Crystal	Symmetry	System	Method	Remark	ΔE_sub [eV]
LiLa2RuO6	C2/m	Co substituting for Ru, 1 in 4	DFT-r2SCAN	not the ground state	1.2
Y3AlN	Pm-3m	silicon atom occupying an aluminum lattice site, 1 out of 8	DFT-PBEsol	-	-0.3
PtSSe	R-3m	vanadium atom occupying a platinum lattice site, 1 out of 8	r²SCAN+rVV10	doubtful: it includes the strain energy of another functional's geometry	-0.9
BaAuGe	P63/mmc	Zn substituting for Au, 1 in 8	BLYP	doubtful: it includes the strain energy of another functional's geometry	0.4